| Formula | Space group | Method | Remark | Formation energy [eV per atom] | experimental value |
|---|---|---|---|---|---|
| ordered MgSe$_{0.125}$S$_{0.125}$Te$_{0.75}$ | No. 6 | TPSS | - | -1.04 | - |
| YAgNiGe2 | I-4m2 | PET-OMat-S (machine-learned potential) | - | -0.47 | - |
| bismuth selenobromide | No. 186 | optB86b-vdW | - | -0.69 | - |
| Ba3Mg3Pd3Zn2Cd | Cm | r2SCAN+SOC | doubtful: it includes the strain energy of another functional's geometry | -0.44 | - |
| CaGeAs$_{2}$ | No. 122 | DFT (PBEsol) | - | -0.47 | - |
| ordered GaTe$_{0.5}$Se$_{0.5}$ | No. 99 | DFT-LDA | - | -0.29 | - |
| GaSrB$_{2}$S$_{3}$O$_{3}$ | No. 1 | TM | doubtful: it includes the strain energy of another functional's geometry | -1.54 | - |
| lanthanum copper oxysulfide | No. 67 | HSE06 hybrid DFT | - | -2.20 | - |
| ordered Cu$_{2}$ZnSiSe$_{2.5}$S$_{1.5}$ | No. 1 | r2SCAN+rVV10+SOC | doubtful: it includes the strain energy of another functional's geometry | -0.56 | - |
| ordered Ga$_{0.5}$Al$_{0.5}$Bi | No. 160 | WC | doubtful: it includes the strain energy of another functional's geometry | 0.07 | - |
| La2CuSi3 | P-6m2 | DFT-LDA | doubtful: it includes the strain energy of another functional's geometry | -0.68 | - |
| LuCu$_{2}$GaS$_{4}$ (lutetium copper gallium sulfide) | No. 82 | PET-OMat-S (machine-learned potential) | - | -0.88 | - |
| Ca-Hf-Pt-Sn compound CaHfPt$_{2}$Sn | No. 119 | DFT (PBEsol) | - | -0.84 | - |
| Pd5ZnSe | P4/mmm | DFT (PBEsol) | - | -0.33 | - |
| YPdAl5 | P4/mmm | HSE06 hybrid DFT | doubtful: it includes the strain energy of another functional's geometry | -0.61 | - |
| CaPdGa$_{2}$Si (calcium palladium gallium silicide) | No. 44 | DFT-LDA | doubtful: it includes the strain energy of another functional's geometry | -0.62 | - |
| Ru-Cu-Al compound Ru$_{2}$CuAl$_{3}$ | No. 65 | vdW-DF-C09 | - | -0.55 | - |
| Nb6TeSe | Pm-3 | vdW-DF3-opt1 | - | -0.19 | - |
| Ta4Nb2C3 | P3m1 | r2SCAN-L | doubtful: it includes the strain energy of another functional's geometry | -0.64 | - |
| ordered HgI$_{2}$Br$_{0.5}$Cl$_{0.5}$ | No. 1 | rVV10 | - | -0.59 | - |
| Y$_{2}$InO (yttrium indium oxide) | No. 166 | SevenNet-l3i5 (machine-learned potential) | - | -1.48 | - |
| Cs$_{2}$Li$_{2}$TiTe$_{4}$ (cesium lithium titanium telluride) | No. 21 | MACE-MPA-0 (machine-learned potential) | - | -1.04 | - |
| ScSb3SeTe5 | R3m | DFT (PBEsol) | doubtful: it includes the strain energy of another functional's geometry | -0.44 | - |
| Ru-Ni-Al compound Ru$_{5}$NiAl$_{6}$ | No. 123 | DFT (PBEsol) | - | -0.65 | - |
| LaScSi | P4/nmm | PET-OMAD-S (machine-learned potential) | - | -0.60 | - |
| WTaCN | No. 31 | r2SCAN meta-GGA | - | -0.52 | - |
| YAl$_{2}$GaN$_{4}$ (yttrium aluminum gallium nitride) | No. 25 | r2SCAN meta-GGA | - | -1.25 | - |
| Ni-Au-Ga compound Ni$_{2}$AuGa | No. 123 | rSCAN | - | -0.20 | - |
| Hf-Mn-Rh compound Hf$_{2}$MnRh | No. 123 | DFT (PBEsol) | - | -0.59 | - |
| HfGaInMgO$_{6}$ | No. 146 | MACE-MPA-0 (machine-learned potential) | - | -2.55 | - |
| ZnMoO4 | P2/c | DFT (PBEsol) | - | -1.85 | ZnMoO4 (P-1): formation enthalpy -1139.7 kJ/mol |
| Mo$_{2}$Ti$_{2}$CN$_{3}$ | No. 44 | OFR2 | doubtful: it includes the strain energy of another functional's geometry | -1.02 | - |